Simulation summary

HSE06 gives a Pd_Zr center in monoclinic zirconia (charge -1, spin 1/2, about C1 symmetry, nucleus: Zr with 7 O at 2.00 to 2.32 Å, 3.94 Å from the atom with the most spin) (remark: hardly checked against measurements for such a metal; the isotropic part is numerically unsure by about 3 MHz; the isotropic part lacks core polarization) an a_iso(⁹¹Zr) of -5.90 MHz.